Simulation summary

With DFT (LDA), we obtain for the neutral point defect V_Sn (next to 1 Si and 3 Sn) in ordered Sn0.875Si0.125 (P-43m) (32-atom cell, Sn-rich growth conditions) an energy of formation of 1.3 eV. With MACE-MPA-0 (machine-learned potential), we obtain for ordered PbSe0.2Te0.8 (R-3m) an incompressibility of 39 GPa. Calculations on OsRuAs4 (110) (P2/m) (5.3 Å slab) with DFT-PBEsol yield an ionization potential (IP) of 4.6 eV. Calculations on In4Sb3P (P-43m) with PET-OMat-S+D3(BJ) (machine-learned potential) yield an incompressibility of 47 GPa. Calculations on Co2Cu (I4/mmm) with SevenNet-l3i5 (machine-learned potential) yield an elastic modulus C44 of 113.9 GPa, a Poisson's ratio (Hill) of 0.342, a longitudinal sound velocity vl (polycrystalline) of 5.657 km s⁻¹, a shear sound speed (polycrystalline) of 2.771 km s⁻¹ and a Debye temperature from elastic constants of 411.6 K. Calculations on a (110) slab of HgTe (thickness ~7 Å, S replacing the outermost Te atoms) with DFT (LDA) yield an EA of 5.2 eV. Calculations on Si2CGe (R3m) with DFT (LDA) yield an electronic DOS in a window of about ±0.4 eV centered on the Fermi energy of 0.159 states/eV per atom. Calculations on Ni3Ag (Pm-3m) with DFT-PBEsol yield an incompressibility of 189 GPa. With revPBE, we obtain for orthorhombic Mo2C (remark: doubtful: it includes the strain energy of another functional's geometry) a ΔEf of -0.2 eV atom⁻¹. When it is measured, the formation enthalpy is -52.3 kJ/mol (orthorhombic, 298 K). Calculations on orthorhombic PbCl2 (100) (7.5 Å slab) with optB86b-vdW yield a computed bandgap of 2.7 eV. When bulk PbCl2 (orthorhombic, Pnma) is measured, the band gap is 4.88 eV (298 K). Calculations on Bi substituting for Te in rock-salt PbTe (Fm-3m) (1 in 16) with r²SCANh yield a total magnetization of the cell of 1 μ_B and a largest local magnetic moment (spin contribution) of 0.336 μ_B. Calculations on a freestanding sheet of ZrSeTe (P3m1) (1 monolayer) with PBE+D3(BJ) yield a work function Φ of 4.9 eV. With hybrid DFT (HSE06), we obtain for BaSrTi2O6 (R3m) (remark: doubtful: it includes the strain energy of another functional's geometry) a formation energy referenced to the R3m phases of BaTiO3 and SrTiO3 of 10.18 meV per atom. Calculations on WTiS2Te2 (P-6m2) with PBE+D3(BJ) yield a length of lattice vector a of 3.260 Å and a c-axis length of 13.42 Å. With r²SCAN+D3(BJ), we obtain for AsPTe3 (C2/m) a hole effective mass (harmonic mean over directions) of 0.131 m_e. With DFT (r2SCAN), we obtain for the neutral point defect Ta_W in TaW2N3 (P-6m2) (24-site supercell) an electronic DOS in a window of about ±0.4 eV centered on the Fermi energy of 0.407 states/eV per atom.